DFT results

Calculations on the reaction C4H11O3Si* + H2 → Si(nBu)(OH)3 + H* at a full inhibitor layer of butyltrihydroxysilane (bound by Si(nBu)(OH)3 → SiC4H11O3* + H*; 2.8 per nm²) on methylated amorphous SiO2 (a model of SiOCH), with 2.8 Si-CH3 and 1.4 OH per nm² (1.45 nm² cell) with r2SCAN+rVV10 (remark: one patch of a glass that a learned potential made; the slab may have a lower form) yield a transition-state Bader charge of the reacting Si atom of 3.17 e and a transition-state Bader charge of the reacting O atom of -1.57 e.
Calculations on the reaction [C2H3O2]* + MoCp2H2 → H* + [C2H3O2]MoH(C5H5)2 (MoCp2H2 = bis(cyclopentadienyl)dihydridomolybdenum) at a full inhibitor layer of acetic acid (bound by AcOH + NH2* → C2H3O2* + NH3; 4.3 per nm²), less one molecule per cell, on amorphous Si3N4 with 4.3 NH2 and 4.3 NH per nm² (1.16 nm² cell) with r2SCAN+rVV10 (remark: an unconfirmed saddle; one patch of a glass that a learned potential made; the slab has a lower form) yield a transition-state Bader charge of the reacting Si atom of 3.14 e, a transition-state Bader charge of the reacting O atom of -1.34 e, a transition-state Bader charge of the reacting Mo atom of 1.46 e and a transition-state Bader charge of the reacting H atom of -0.68 e.